DFT results

formula	symmetry	case	method	remark	surface energy σ [J m⁻²]
SnPbSTe	R3m	(11-20) surface, 4.4 Å film	GGA-PBE	-	0.1
monoclinic PdPtTe₄ (010) surface	P2₁/c, #14	13.5 Å thick	GGA-PBE	doubtful: it includes the strain energy of another functional's geometry	0.2